Computed values

formula; space group; system; functional; remark; result
monoclinic HfO2; P21/c; Ti on Hf's site next to interstitial Li, charge +1, atom: O with 1 Ti at 1.95 Å, 1 Li at 2.10 Å and 2 Hf at 2.15 to 2.21 Å, 2.0 Å from the defect; PBEsol ΔSCF on r²SCAN geometries; such values missed their lab check; "O 1s core-level shift relative to the same site in the perfect crystal 0.27 eV; O 1s binding energy minus its site-averaged value in the defect-free lattice 0.03 eV"
α-cristobalite SiO2(101) with 4.9 single silanols per nm²; -; "N atom (in C10H26MoN3O; bonded to 2 C and Mo) of the adsorbed product of the step O-Mo(NtBu)2(NMe2)* + H2O → O-Mo(NtBu)(NHtBu)(NMe2)(OH)* (earlier: Mo(NtBu)2(NMe2)2 binds at O-H and loses NMe2 as HNMe2), coverage 0.61 per nm²"; r²SCAN ΔSCF on r²SCAN+rVV10 geometries; "not checked against measurements; the product may have lower forms"; "shift in N 1s binding energy relative to N bonded to 2 C and Mo in the gas-phase Mo(NtBu)2(NMe2)2 molecule 1.15 eV; initial-state part of the N 1s shift (relative to N bonded to 2 C and Mo in gaseous Mo(NtBu)2(NMe2)2) 1.87 eV; final-state (screening) part of the N 1s shift (relative to N bonded to 2 C and Mo in gaseous Mo(NtBu)2(NMe2)2) -0.72 eV"